DFT results

Within HSE06, the (Si_Hf–Si_Hf) defect complex in baddeleyite-type HfO₂ (charge +1, spin 1/2, about C1 symmetry, nucleus: Si with 5 O at 1.70 to 1.89 Å, part of the defect, 1.75 Å from the atom with the most spin) (remark: the isotropic part lacks core polarization) is found to have a ²⁹Si isotropic hyperfine coupling constant of 18.2 MHz and an axial spin-dipolar term b of the ²⁹Si A-tensor (A∥ = a_iso + 2b) of -0.62 MHz.

Within ωB97M-V//ωB97X-D3(BJ), gaseous W(NH2NH)Br4 is found to have a multiplicity of the most stable spin state of 2.

The (Oᵢ–S_Ge) defect complex in Ge (at the measured lattice, charge +1, spin 1/2, about C1 symmetry, nucleus: Ge with 4 Ge at 2.43 to 2.45 Å, 2.43 Å from the atom with the most spin) was studied in HSE06, where its site spin magnetisation (Voronoi-cell integration) equals 0.041 electrons, its PAW-sphere s spin population of the atom equals 0.002 electrons, its PAW-sphere p spin population of the atom equals 0.009 electrons and its integrated d spin density inside the atomic PAW sphere equals 0.004 electrons.

An O atom (in C5H13AlO; bonded to C and Al, and to Si of the surface) of reacted AlMe2(OiPr) (turned into C5H14AlO2 (with OH from the slab, on Si)) on dimer-reconstructed Si₀.₅Ge₀.₅(100) bearing OH on Si and H on Ge in all dimers, in an alternating left-right pattern along the row (surface concentration Γ = 0.82 nm⁻²) was studied in HSE06 ΔSCF on r2SCAN+rVV10 geometries (remark: its lab check passed, but had no case like this; one random arrangement of the alloy; other products may be lower), where its BE(O 1s) relative to E_vac of the surface prior to adsorption (single-line experimental calibration) equals 536.96 eV.

The (Cd_Ga–As_N) defect complex in GaN (global-minimum configuration found for each charge state) was studied in HSE06 (remark: not checked against measurements), where its relaxation volume ΔV_rel of the 0 charge state equals 23.7 Å^3, its slope of the defect formation energy versus biaxial strain in the (001) plane (tensile positive) for charge state 0 equals -400 meV/%, its rate of change of the formation energy with uniaxial-stress tensile strain along [100], q = 0, lowest value over orientations equals -195 meV/% and its dE_f/dε for uniaxial stress ∥ [100] (ε > 0 in tension, q = 0, max. over orientations) equals -106 meV/%.

P-substituted ZnTe (F-43m, Te-site dopant fraction 6.25%, dopant concentration 1.1×10²¹ cm⁻³) (ordered doping with neutral centers, lattice parameters constrained to undoped r2SCAN+rVV10 values, excluding spin-orbit coupling) was studied in TASK on r2SCAN geometries (remark: not checked against measurements), where its rms hole–impurity matrix element times supercell volume at momentum transfer 0.73 Å⁻¹, 0.23 eV from the band edge equals 36 eV Å³.

wurtzite AlN with Zr on 6.25% of the cation sites and compensating vacancies on 2.08% of the cation sites ((0001) film at +2% biaxial strain, one quasi-random Al44Zr3N48 cell, uniform polarization reversal through the layered hexagonal structure) was studied in HSE06 on r2SCAN+rVV10 geometries, where its calculated band gap Eg (at the transition state) equals 3.71 eV.

An O atom (bonded to 1 In, 1 Ga and 1 Zn; 3.52 Å from the defect) at interstitial H (charge +1; as a hydroxyl; nearest metals Ga at 2.4 Å, Zn at 2.5 Å, In at 2.9 Å, Zn at 3.0 Å and Ga at 3.3 Å) in melt-quenched amorphous InGaZnO₄ (quench rate 3 K/ps) was studied in HSE06 on r2SCAN geometries (remark: such values missed their lab check; a learned potential made the glass), where its NQCC C_Q for ¹⁷O equals 5.26 MHz.

Within transition-state theory on r2SCAN+rVV10, the reaction Si-O + HBr → Si-Br + H-O of one molecule with one Si-O bond in amorphous SiO_x (x = 1.75) in a supercell of composition Si₄₀O₇₀ (single site selected for low ETS, d(Si–O) = 1.65 Å, θ(Si–O–Si) = 135°, attacked Si bonded to 3 O + 1 Si, leaving O to 2 Si) (remark: not checked against measurements; the glass is a bond-switching model; may be several orders of magnitude too high; rough, as the saddle's unstable mode wasn't resolved; no tunnelling or back reaction) is found to have a log₁₀ k (k in s⁻¹, from the reactant complex, 25 °C) of 2.8 and a log₁₀ k_eff (effective rate per bond in s⁻¹, equilibrium with 1 bar gas, 25 °C) of -2.3.

An In atom (neighbours O at 2.07, 2.12, 2.20 and 2.23 Å; H at 1.78 Å; nearest metal Ga at 3.02 Å; 1.78 Å from the defect) at an O vacancy with one H 2.6 Å away (charge -1; as H on metal; the missing O was bonded to 3 In; the metals nearest to the vacant site are In at 1.5 Å, In at 2.0 Å, In at 2.3 Å, Ga at 3.1 Å and Zn at 3.2 Å) in amorphous In-Ga-Zn oxide (In:Ga:Zn = 2:3:1) was studied in r2SCAN (remark: such values missed their lab check, which had only other elements; a learned potential made the glass; metals trap two of the electrons, and in HSE06 such forms are almost never as stable as charge +1), where its ¹¹⁵In quadrupolar coupling constant C_Q equals -339 MHz and its EFG tensor asymmetry equals 0.47.

Cleavage fracture on (112̄2) planes in AlN in P6₃mc (wurtzite, corrugated cut with the two sides interlocking by 0.31 Å, Al-terminated on one side and N-terminated on the other) was studied in PBEsol on rescaled r2SCAN geometries (remark: not checked against measurements; this cut was chosen for its relaxed work, and a flat one may break fewer bonds), where its maximum traction under rigid separation (estimated at the r2SCAN peak-traction opening) equals 56.2 GPa.

Within LDA, tetragonal (P42/nmc) Hf0.5Zr0.5O2 with Y on 6.25% of the cation sites and Ta on 6.25% of the cation sites (clamped to the polar phase's (001) plane at -2% biaxial strain, in its own lowest orientation, one quasi-random Hf14Zr14Y2Ta2O64 cell) (remark: the same calculation in r2SCAN+rVV10 missed its lab check) is found to have a relative energy (polar Pca2_1 film = 0) of 11.6 meV per formula unit.